DFT results

RuAl(001)/BaTiO3(001)/RuAl(001) capacitor (P4mm film, Ru-terminated electrodes) under short-circuit boundary conditions, tFE = 17 cation layers, BaO-terminated, RuAl (CsCl type) strained to the FE lattice, sharp interfaces, single domain | r2SCAN+rVV10 (remark: the same calculation in HSE06 missed its lab check; the electrode is strained by up to 5.9%; carriers spilled into the film in r2SCAN+rVV10, so barriers and fields reflect a pinned band edge, not the interface) | φBn at the interface where P points from the electrode into the film: 0.03 eV | electron barrier Φe at the interface with positive bound polarization charge: -0.19 eV | Schottky barrier for holes ΦBp (P away from the contact): 2.19 eV | depth of the valence-band maximum below the electrode Fermi level (P toward the interface): 2.40 eV
short-circuited Fe(001)/BaTiO3(001)/Fe(001) capacitor with a tetragonal P4mm film, 17 cation layers, TiO2-terminated, bcc Fe strained to match the film, abrupt interfaces, single domain | RPBE on r2SCAN+rVV10 geometries (remark: the same calculation in HSE06 missed its lab check; carriers spilled into the film in r2SCAN+rVV10, so barriers and fields reflect a pinned band edge, not the interface) | φBn at the interface where P points from the electrode into the film: 0.07 eV | electron barrier Φe at the interface with positive bound polarization charge: -0.21 eV | Schottky barrier for holes ΦBp (P away from the contact): 1.83 eV | depth of the valence-band maximum below the electrode Fermi level (P toward the interface): 2.11 eV
parallel-plate capacitor of wurtzite-type Al0.67Sc0.33N(0001) with both Al(111) plates grounded, 8 cation planes thick, ordered alloy with zigzag chains of the rarer cation, fcc Al strained to fit the film, abrupt single-domain model, with 1/3 O added for each outermost cation at its top interface, polarized toward the top interface | RPBE on r2SCAN+rVV10 geometries (remark: the same calculation in HSE06 missed its lab check; an electrode reconstructed) | φBn at the interface where P points from the electrode into the film: 0.78 eV | electron barrier Φe at the interface with positive bound polarization charge: 0.67 eV | Schottky barrier for holes ΦBp (P away from the contact): 2.17 eV | depth of the valence-band maximum below the electrode Fermi level (P toward the interface): 2.28 eV
short-circuited capacitor of (100)-oriented tetragonal Hf0.5Zr0.5O2 (space group P42/nmc) with (110)-oriented molybdenum electrodes, 8 cation planes thick, ordered alloy, clamped to the polar phase's lattice, pseudocubic indices, fourfold axis in the plane along the polar phase's long axis, bcc Mo strained to fit the film, abrupt single-domain model | LDA on r2SCAN+rVV10 geometries (remark: the same calculation in HSE06 missed its lab check) | mean of the top- and bottom-electrode barrier heights for electrons: 0.88 eV | hole Schottky barrier φp (top and bottom interface average): 3.28 eV
parallel-plate capacitor of wurtzite-type GaN(0001) with both Ni(111) plates grounded, tFE = 8 cation layers, Ni (FCC) strained to match the FE, single domain, abrupt metal/FE interfaces | HSE06 band edges on the r2SCAN+rVV10 line-up (remark: this method missed its lab check; in GaN, electron barriers came out too high and hole barriers too low) | φBn at the interface where P points from the electrode into the film: 1.24 eV | electron barrier Φe at the interface with positive bound polarization charge: 1.78 eV | Schottky barrier for holes ΦBp (P away from the contact): 1.99 eV | depth of the valence-band maximum below the electrode Fermi level (P toward the interface): 1.45 eV
ZrO2(001) thin-film capacitor (polar Pca21 phase, NiO2-terminated LaNiO3(001) electrodes, short-circuited), 8 cation planes thick, cubic perovskite LaNiO3 strained to fit the film, abrupt single-domain model, polarization counted from cubic fluorite | PBEsol on r2SCAN+rVV10 geometries (remark: the same calculation in HSE06 missed its lab check; the electrode is strained by up to 5.7%; an electrode reconstructed; carriers spilled into the film in r2SCAN+rVV10, so barriers and fields reflect a pinned band edge, not the interface) | φBn at the interface where P points from the electrode into the film: 3.82 eV | electron barrier Φe at the interface with positive bound polarization charge: 3.58 eV | Schottky barrier for holes ΦBp (P away from the contact): 0.03 eV | depth of the valence-band maximum below the electrode Fermi level (P toward the interface): 0.27 eV
short-circuited Ru(0001)/Hf0.5Zr0.5O2(001)/Ru(0001) capacitor with a polar Pca2_1 film, abrupt monodomain MFM stack, ordered alloy of 8 cation layers, hcp Ru strained to the ferroelectric's lattice, P with respect to cubic fluorite | PBEsol with a finer k-mesh on r2SCAN+rVV10 geometries (remark: the same calculation in HSE06 missed its lab check; the electrode is strained by up to 5.9%) | φBn at the interface where P points from the electrode into the film: 1.86 eV | electron barrier Φe at the interface with positive bound polarization charge: 2.04 eV | Schottky barrier for holes ΦBp (P away from the contact): 2.19 eV | depth of the valence-band maximum below the electrode Fermi level (P toward the interface): 2.00 eV
capacitor at V = 0 (film: wurtzite Al0.67Sc0.33N (0001), both electrodes: TiN (111) with Ti termination), monodomain ordered-alloy ferroelectric (zigzag minority-cation chains) 12 cation layers thick, B1 TiN constrained to its in-plane lattice, abrupt interfaces | TASK on r2SCAN+rVV10 geometries (remark: the same calculation in HSE06 missed its lab check; the electrode is strained by up to 5.6%) | φBn at the interface where P points from the electrode into the film: 0.93 eV | electron barrier Φe at the interface with positive bound polarization charge: 2.10 eV | Schottky barrier for holes ΦBp (P away from the contact): 3.08 eV | depth of the valence-band maximum below the electrode Fermi level (P toward the interface): 1.91 eV
short-circuited capacitor of (100)-oriented tetragonal HfO2 (space group P42/nmc) with (110)-oriented tungsten electrodes, 8 cation planes thick, clamped to the polar phase's lattice, pseudocubic indices, fourfold axis in the plane along the polar phase's long axis, bcc W strained to fit the film, abrupt single-domain model | TASK on r2SCAN+rVV10 geometries (remark: the same calculation in HSE06 missed its lab check) | mean of the top- and bottom-electrode barrier heights for electrons: 1.81 eV | hole Schottky barrier φp (top and bottom interface average): 4.17 eV
a shorted capacitor of polar (Pca21) Hf0.5Zr0.5O2 (001) between Ti-ended TiN(111) electrodes, 8 cation planes thick, ordered alloy, rock-salt TiN strained to fit the film, abrupt single-domain model, polarization counted from cubic fluorite | LDA on r2SCAN+rVV10 geometries (remark: the same calculation in HSE06 missed its lab check; the film became distorted at an interface) | φBn at the interface where P points from the electrode into the film: 0.68 eV | electron barrier Φe at the interface with positive bound polarization charge: 0.42 eV | Schottky barrier for holes ΦBp (P away from the contact): 3.28 eV | depth of the valence-band maximum below the electrode Fermi level (P toward the interface): 3.54 eV
parallel-plate capacitor of wurtzite-type AlN(0001) with both Mo(110) plates grounded, single-domain film of 12 cation layers, sharp interfaces, bcc Mo electrodes strained to the film lattice | LDA on r2SCAN+rVV10 geometries (remark: the same calculation in HSE06 missed its lab check) | φBn at the interface where P points from the electrode into the film: 1.95 eV | electron barrier Φe at the interface with positive bound polarization charge: 2.54 eV | Schottky barrier for holes ΦBp (P away from the contact): 2.38 eV | depth of the valence-band maximum below the electrode Fermi level (P toward the interface): 1.79 eV
ferroelectric Pca2_1 ZrO2(001) film sandwiched between W-terminated WN(0001) electrodes under short-circuit conditions, 8-cation-layer monodomain film, abrupt interfaces, NiAs-type WN electrodes strained to match, cubic fluorite as the polarization reference | RPBE on r2SCAN+rVV10 geometries (remark: the same calculation in HSE06 missed its lab check; the electrode is strained by up to 6.8%) | φBn at the interface where P points from the electrode into the film: 1.74 eV | electron barrier Φe at the interface with positive bound polarization charge: 1.73 eV | Schottky barrier for holes ΦBp (P away from the contact): 2.23 eV | depth of the valence-band maximum below the electrode Fermi level (P toward the interface): 2.24 eV